Simulation summary

formula & method & remark & thermochemical threshold energy at 0 K [eV] \\
\hline
the gas-phase dissociative electron attachment e⁻ + Mo(CO)3(PF3) → Mo(CO)3 + PF3⁻ & ωB97M-V//ωB97X-D3(BJ) & not checked against measurements & 1.77 \\